Computed values

When TiTa2Ru (I4/mmm, tetragonal) is calculated with GAM, the near-Fermi-level density of states (DOS, window half-width ≈ 0.2 eV) is 0.649 states/eV per atom.